Computed values

wurtzite AlN(0001) capacitor with shorted WSi₂(110) electrodes, 8 cation planes thick, tetragonal WSi2 strained to fit the film, abrupt single-domain model, polarized from bottom to top, with one N moved from the film's outermost layer into the electrode at the bottom interface, one per 75 Å², neutral cell
functional: RPBE on r²SCAN+rVV10 geometries
remark: not checked against measurements; an electrode reconstructed
ΔE for N transfer (film → electrode): 2.82 eV